According to r²SCAN, Sc2Ta6Be2C9 (R-3m) has a mass density of 10.63 g/cm³, a decomposition energy (negative if stable) of 40 meV per atom, an atomisation energy per atom of 7.63 eV atom⁻¹ and an electronic density of states at the Fermi level N(E_F) of 0.18 per eV per atom.

According to r²SCAN, FeCu3Sr2Ba2O8 (P-4m2) has a maximum local moment m_max of 3.65 μB, a saturation magnetization of 0.00 T and an energy of the lowest non-ferromagnetic order relative to the ferromagnetic state of -228 meV per magnetic atom.

According to r²SCAN, BiRbS2 (R-3m) has a net spin moment of 0.00 Bohr magnetons per atom.

At the PBE level, MnYCaH6 (F-43m) shows a ΔE_f of -0.54 eV atom⁻¹.